Computed values

At the DFT (PBEsol) level, a magnesium-on-aluminum substitution (Mg_Al) in CuPt-ordered Ga0.5Al0.5As (1 of 7 replaced) shows a substitutional energy of 0.82 eV.